{"formula": "(101) surface of α-cristobalite SiO2 with 4.9 Q³ silanols/nm²", "case": "band of the antisymmetric N-C stretch of CH3 bonded to N (mixed with the rock of CH3 bonded to N; one mode per cell) at the reacting site after the step O-H* + SiMe2(NMe2)2 → O-SiMe2(NMe2)* + HNMe2, 1.6 nm² surface cell", "xc": "r²SCAN+rVV10", "remark": "the product may have lower forms", "average bond length for the stretching mode [Å]": 1.469, "Cartesian interatomic force constant along the bond [eV/Å²]": 18.8, "assigned motion's contribution to the vibrational band [%]": 60}
{"formula": "β-Si3N4(0001) surface terminated with 6.0 NH2 and 6.0 NH per nm²", "case": "band of the Si-N stretch of NH2 bonded to Si (mixed with the motion of the slab's own bonds; 2 modes per cell) at the reacting site after the step N-H* + RuCp2 → N-Ru(C5H5)* + CpH, 1.5 nm² surface cell", "xc": "PBEsol", "remark": "the product may have lower forms", "average bond length for the stretching mode [Å]": 1.717}
{"formula": "amorphous InGaZnO4 surface with 6.9 OH groups per nm²", "case": "band of the O-H stretch of hydrogen-bonded OH bonded to In and Zr (one mode per cell) at the reacting site after the step O-ZrCl3* + H2O → O-ZrCl2(OH)* + HCl (earlier: ZrCl4 binds at O-H and loses Cl as HCl), 1.2 nm² surface cell", "xc": "r²SCAN+rVV10", "remark": "one small patch, and a learned potential made the glass; other bonds also changed, which the equation doesn't show; the product may have lower forms", "average bond length for the stretching mode [Å]": 0.999, "Cartesian interatomic force constant along the bond [eV/Å²]": 32.1, "H···O hydrogen-bond length [Å]": 1.60}
{"formula": "(111) face of silicon with one hydrogen atom chemisorbed on each outermost atom", "case": "band of the C-C stretch of CH3 bonded to C (mixed with the N-C stretch of CH2 bonded to C and N; the lower in wavenumber of 2 such; 3 modes per cell) at the reacting site after the step Si-H* + Hf(NEtMe)4 → Si-Hf(NEtMe)3* + HNEtMe, 1.2 nm² surface cell", "xc": "r²SCAN+rVV10", "remark": "the product may have lower forms", "average bond length for the stretching mode [Å]": 1.526, "Cartesian interatomic force constant along the bond [eV/Å²]": 17.5, "assigned motion's contribution to the vibrational band [%]": 31}